Calculated properties

amorphous In-Ga oxide (In:Ga = 2:1), O atom (bonded to 3 In and 1 Ga at 1.87 to 2.41 Å), defect-free, quenched sample 8 / r2SCAN with semicore states (remark: such values missed their lab check; a learned potential made the glass) / NQCC C_Q for ¹⁷O: 1.85 MHz
monoclinic ZrO2 in No. 14, iron interstitial, defect charge +3, spin moment 3 μB, concentration 1·10²⁰ cm⁻³, neglecting scattering by free electrons and holes / r2SCAN + T-matrix and Boltzmann transport (remark: this method missed its lab check on dopants that give free carriers; the defect's scattering is probably a little low; leaves out scattering by the defect's spin or reorientation; the host's anharmonic force constants fit less well than usual) / average inverse relaxation time for phonon-defect scattering at 1.5 THz: 5.7 ns⁻¹ / average inverse relaxation time for phonon-defect scattering at 2 THz: 16 ns⁻¹ / average inverse relaxation time for phonon-defect scattering at 3 THz: 88 ns⁻¹ / average inverse relaxation time for phonon-defect scattering at 4 THz: 140 ns⁻¹ / average inverse relaxation time for phonon-defect scattering at 6 THz: 180 ns⁻¹ / average inverse relaxation time for phonon-defect scattering at 8 THz: 170 ns⁻¹
protonolysis reaction SiHCl2OH(g) + H2O(g) → SiHCl(OH)2(g) + HCl(g) / transition-state theory with Eckart tunneling on CCSD(T)//ωB97X-D3(BJ) (remark: the same calculation in ωB97M-V missed its lab check on rates; part of the path wasn't followed, so the barrier may be higher) / log₁₀ of the rate coefficient in cm³ molecule⁻¹ s⁻¹ at 100 °C in the high-pressure limit: -23.0 / log₁₀ of the rate coefficient in cm³ molecule⁻¹ s⁻¹ at 200 °C in the high-pressure limit: -21.1 / log₁₀ of the rate coefficient in cm³ molecule⁻¹ s⁻¹ at 300 °C in the high-pressure limit: -19.8 / log₁₀ of the rate coefficient in cm³ molecule⁻¹ s⁻¹ at 400 °C in the high-pressure limit: -18.9
Si–C bond scission in Si(OH)3-CH3, a molecular model of low-k organosilicate glass, via acidic hydrolysis with H3O⁺ in water, 1 further explicit water, etchant at 1 mol/L, dissociative path / PBE0-D3(BJ)/SMD//B3LYP-D4 (remark: this method missed its lab check; with so few waters the separated reactants lie too high, so the etchant seems too reactive) / ΔG(separated reactants → reactant complex) at 25 °C: 13.8 kJ/mol / Gibbs energy of the first transition state relative to the separated reactants (Si-C breaks and H transfer, 25 °C): 152.6 kJ/mol / Gibbs energy of the first intermediate relative to the separated reactants (with the bond broken and nothing in its place, 25 °C): 129.9 kJ/mol / Gibbs free energy of the second intermediate (bond cleaved, nothing in its place) relative to the separated reactants at 25 °C: 135.9 kJ/mol / Gibbs free energy of the product complex relative to the separated reactants at 25 °C: -38.1 kJ/mol
Sb on Si's site near the interface of SiO2 on Si(001) (model 3), a-SiO2 side, 1.2 Å from interface 2, site with 4 O nearest neighbors / HISS (remark: one site in one model; shallow levels aren't counted; includes a wider rearrangement of the stack) / stable defect charge at EF − EV = 0, with EV that of Si: 1 e / stable charge state at the Si CBM: -1 e
In2O3 (amorphous), O atom (bonded to 3 In at 2.07 to 2.23 Å) (the lower in coupling of 2 such), quenched, defect-free, sample ID 6 / LAK on r2SCAN geometries (remark: such values missed their lab check; a learned potential made the glass) / NQCC C_Q for ¹⁷O: 4.09 MHz
diffusion of subsurface N toward the stepped Rh(211) surface, N areal density 1.4 nm⁻², from the energetically preferred site 2.15–4.3 Å below the surface to that in the top 2.15 Å / BEEF-vdW + harmonic transition-state theory on rescaled rev-vdW-DF2 geometries and vibrations (remark: the same calculation in rev-vdW-DF2 missed its lab check) / decimal logarithm of the rate constant k in reciprocal seconds at 200 °C: 1.5 / decimal logarithm of the rate constant k in reciprocal seconds at 300 °C: 3.5 / decimal logarithm of the rate constant k in reciprocal seconds at 400 °C: 4.9
the gas-phase ion-pair formation e⁻ + LaCl2(NHtBu) → LaCl(NHtBu)⁺ + Cl⁻ + e⁻ / B2GP-PLYP-D3(BJ)//ωB97X-D3(BJ) (remark: not checked against measurements) / 0 K thermochemical threshold energy: 6.90 eV
cubic MgO in No. 225, defect pair of a gallium-on-magnesium substitution and a scandium-on-magnesium substitution, charge +1, spin 1/2, about C2v symmetry, nucleus: Ga with 4 O at 2.02 to 2.17 Å, part of the defect and with the most spin / PBEsol on HSE06 geometries (remark: this charge is never the stable one) / CQ(⁶⁹Ga): -5.28 MHz / net unpaired spin inside the atomic Voronoi polyhedron: 0.342 electrons
clean Ni(111) single-crystal surface, ordered monolayer of the thiol C12H26S (R-SH → RS* + ½ H2, R = dodecyl), coverage 3.85 molecules nm⁻², 1 per surface cell / r2SCAN+rVV10 on rev-vdW-DF2 geometries (remark: this kind of calculation missed its lab check; such changes were mostly too negative) / ΔWF upon coating: -1.89 eV
SiH2I2* dissociation to SiHI2* and H* on Mo/Si-terminated t-MoSi2(110) / rev-vdW-DF2 (remark: not checked against measurements) / ΔE_rxn (species adsorbed separately): 0.00 eV
reaction RuCp2* → Ru(Cp)* + (Cp)* on Ru(0001) precovered with 3.8 CO per nm², A = 1.59 nm² / RPBE//rev-vdW-DF2 (remark: the saddle is mainly another motion than the bond's breaking; the clean surface's value is doubtful) / change in transition-state energy from the clean surface, with both energies relative to the gas: 0.16 eV
SiCl2SiCl3 adsorbate on a tetragonal WSi2(112) slab with Si termination and a pre-existing N adlayer of 4.8 atoms nm⁻², A = 1.24 nm² / optB88-vdW//rev-vdW-DF2 (remark: the same calculation in rev-vdW-DF2 missed its lab check on clean surfaces; the surface itself rearranges; the layer rearranges into a lower form than its reference) / formation energy taking HCl(g), SiH4(g) and H2(g) as reference states: -5.50 eV
h-BN in P63/mmc, B on N's site next to B on N's site, at the measured lattice, charge -2 / r2SCAN (remark: such values missed their lab check) / initial-state chemical shift of the nitrogen 1s binding energy for one atom 2.4 Å from the centre of the defect, referenced to the perfect lattice: -2.73 eV / initial-state chemical shift of the nitrogen 1s binding energy for one atom 2.6 Å from the centre of the defect, referenced to the perfect lattice: -1.99 eV / initial-state chemical shift of the nitrogen 1s binding energy for one atom 3.3 Å from the centre of the defect, referenced to the perfect lattice: -1.90 eV / initial-state contribution to the N 1s XPS binding-energy shift from the pristine crystal, averaged over 3 atoms 3.4 Å from the defect centre: -1.87 eV / initial-state contribution to the N 1s XPS binding-energy shift from the pristine crystal, averaged over 2 atoms 3.7 Å from the defect centre: -1.63 eV
Ca/Zr co-doped BaTiO3 perovskite (2 Ca replacing Ba and 2 Zr replacing Ti per 8 f.u.), single stress-free SQS cell, Cm / HSE06 on r2SCAN+rVV10 geometries (remark: not checked against measurements; its symmetry isn't settled) / calculated electronic band gap: 3.96 eV
Al(CH3)2Cl* → Al(CH3)2* + Cl* on Al/Ni-terminated NiAl(110) with 7.5 preadsorbed CH3 per nm², A = 0.94 nm² / RPBE//rev-vdW-DF2 (remark: an adsorbed state may be short-lived; the layer has a lower arrangement that the search missed; the barrier may be far too high, as the path may not begin at the reactant's lowest pose; the layer rearranges into a higher form than its reference, and a lower one may exist; the reactant is unbound in this method, so this means little) / activation energy from the adsorbed reactant: 1.67 eV
bare Ge(100) in the p(2×2) buckled-dimer reconstruction, Si atom (bonded to H and 3 N) of intact adsorbed SiH(NMe2)3, areal coverage of 0.78 per square nanometer / r2SCAN ΔSCF on r2SCAN+rVV10 geometries (remark: not checked against measurements) / Si 2p3/2 core-electron binding-energy shift relative to Si with H and 3 N neighbours in gas-phase SiH(NMe2)3: 1.28 eV / initial-state part of the Si 2p3/2 shift (relative to Si bonded to H and 3 N in gaseous SiH(NMe2)3): 3.05 eV / final-state (screening) part of the Si 2p3/2 shift (relative to Si bonded to H and 3 N in gaseous SiH(NMe2)3): -1.77 eV
SiI3OC(CH3)(CHC(CH3)(O))(a) → SiI2OC(CH3)(CHC(CH3)(O))(a) + I(a) on CoSi2 (110) with Co/Si termination / RPBE//rev-vdW-DF2 (remark: not checked against measurements; a lower, chelated state may have been missed) / ΔE_rxn (species adsorbed separately): -1.40 eV
tetragonal CuAl2 in No. 140, Mn_Cu-O_i pair, θ-type cell of 96 sites, r = 3.12 Å, 2 common host neighbours, 4 Al around O / r2SCAN / excess relaxation volume of the pair over the two separated defects combined: 0.4 Å3 / maximum displacement d_max of the host atoms: 0.23 Å / q_Bader(Mn): -1.80 e / shortest Mn-Cu interatomic distance: 2.41 Å / displacement of Mn from the ideal lattice site: 0.09 Å / q_Bader(O): -1.82 e
nitrided SiO2/4H-SiC (polar faces), C atom (bonded to 1 O at 1.43 Å and 3 Si at 1.90 to 1.95 Å; 3.0 Å from the defect's centre; 0.8 Å into the 4H-SiC from the interface at the C face (000-1) of 4H-SiC) at interstitial H (charge +1; at the interface at the C face (000-1) of 4H-SiC) in a stack / HSE06 (remark: one small model of the interface) / ground-state intrinsic atomic orbital charge q_IAO of C: -0.55 e
amorphous mixed oxide of indium, gallium and zinc in the atomic proportions 3:1:1, In atom (with a share of the trapped electrons; neighbours O at 2.09, 2.14 and 2.15 Å; nearest metal In at 2.89 Å; 2.1 Å from the defect) at an O vacancy holding one H (charge -1; as H on metal; the missing O was bonded to 4 In; nearest metals In at 2.1 Å, In at 2.1 Å, In at 2.5 Å, In at 2.6 Å and In at 2.8 Å) / r2SCAN (remark: such values missed their lab check, which had only other elements; a learned potential made the glass; it may ionize in a larger cell; metals trap two of the electrons, and in HSE06 such forms are almost never as stable as charge +1; the sign means little, as η is near 1) / C_Q (e²qQ/h) of ¹¹⁵In: 305 MHz / electric-field-gradient (EFG) asymmetry η: 1
Ti3SiC2 in P63/mmc, interstitial O, O takes a site of C and pushes that atom out, under 1 bar each of H2O and H2, if no compound forms / r2SCAN+rVV10 on rescaled r2SCAN geometries (remark: not checked against measurements; the lowest interstitial has a host atom off its site, which may take a high barrier to reach; beyond the dilute limit, so only a formal value) / log10 of the equilibrium concentration of dissolved O in atoms per host atom at 100 °C: 5.1 / log10 of the equilibrium concentration of dissolved O in atoms per host atom at 400 °C: 2.0 / log10 of the equilibrium concentration of dissolved O in atoms per host atom at 800 °C: 0.7
diffusion of the interstitial C along the coincidence interface of C54 TiSi2(001) with two sheets of graphene, matched at 1:4 surface cells, rotated by 0.1°, graphene strained by -2.8% and -3.4%, with a the shortest axis and c the longest / rev-vdW-DF2 (remark: the same calculation in r2SCAN missed its lab check; an idealized interface; a path might leave an antisite behind; some host atoms leave their sites in the lowest form) / migration activation energy Ea,m parallel to [110]: 1.55 eV / Em in the plane, perpendicular to [110]: 1.55 eV / lowest-direction migration energy relative to bulk: 0.70 eV / migration barrier in the easiest direction minus the bulk's, plus the segregation energy: -0.72 eV
ZrSiO4 in I41/amd, interstitial F, in the lowest form on its migration path / r2SCAN (remark: a rival form or path lies close; not checked against measurements) / lowest diagonal component of the elastic dipole tensor in its principal axes, for charge state +1 and a Fermi level at the valence band edge (positive if it swells the crystal): 3.9 eV / intermediate principal component of the defect elastic dipole in charge state +1, Fermi energy at the valence-band maximum, positive for a defect that expands the host: 14.8 eV / largest principal elastic dipole component, q = +1, Fermi level referenced to and set at the VBM (positive sign for lattice dilation): 18.1 eV